Computed values

According to HSE06 hybrid DFT, a neutral gold-on-germanium antisite defect (site 2 of 3) in Ca2Ir3AuGe4 (P-4m2, tetragonal) (30 atoms per supercell) (remark: doubtful: the average over energy may be far from the value at the Fermi level itself, and can even change the other way) has a density of states within about 0.4 eV of the Fermi level of 0.471 states/eV per atom.
According to r2SCAN meta-GGA, Co2AlSiGe (Cm) has a density of states within about 0.4 eV of the Fermi level of 0.345 states/eV per atom and an energy of mixing from Co2AlSi2 and Co2AlGe2 in the P-3m1 structure of 14.12 meV/atom.
At the HSE06 hybrid DFT level, AgSb3 (R-3m, rhombohedral) shows a density of states within about 0.4 eV of the Fermi level of 0.423 states/eV per atom.
According to DFT (PBEsol), a neutral missing copper atom in Ti2Ni3Cu (P-3m1, trigonal) (36 atoms per supercell) has a density of states within about 0.4 eV of the Fermi level of 0.883 states/eV per atom.
At the DFT (PBEsol) level, substitutional palladium on the gold site in ZrAuGe2 (P4/mmm, tetragonal) (1 of 8 replaced) shows a density of states within about 0.4 eV of the Fermi level of 0.446 states/eV per atom.
At the r²SCAN+SOC level, BaRuP (P4/nmm, tetragonal) shows a density of states within about 0.4 eV of the Fermi level of 0.562 states/eV per atom.
According to r2SCAN meta-GGA, a neutral tin-on-selenium antisite defect (next to 2 Mn, 1 Sn and 1 Zn) in MnZnSnSe4 (Imma, orthorhombic) (28 atoms per supercell) has a density of states within about 0.4 eV of the Fermi level of 0.238 states/eV per atom, a spin polarisation near the Fermi level of 23.75 %, a net spin moment of the cell of 17.71 μB and a largest spin moment on one atom of 4.393 μB.
At the SCAN level, Pd10Au2SbAs (I4/mmm) shows a density of states within about 0.4 eV of the Fermi level of 0.505 states/eV per atom.